Simulation summary

## NbFe (space group #166)
r2SCAN meta-GGA results
E_f: 0.0 eV atom⁻¹

## CsTa(PO₄)₂ (space group #147)
HSE06 hybrid DFT results
calculated minimum direct band gap: 5.44 eV